Computed values

formula  symmetry  method  theoretical density [g/cm^3]  energy above the convex hull of competing phases [meV atom⁻¹]  atomization energy per atom [eV/atom]
monoclinic Na2Ag2F9  Cm  DFT (r2SCAN)  4.33  67  2.90